Calculated properties

formula & symmetry & case & theory & average nearest-neighbor distance ⟨dNN⟩ [Å] & geometric slab thickness excluding atomic radii [Å] & shortest nearest-neighbor distance [Å] \\
\hline
NbWCN & Cm & (010) surface, 7.3 Å film & DFT (LDA) & 2.092 & 5.732 & 1.977 \\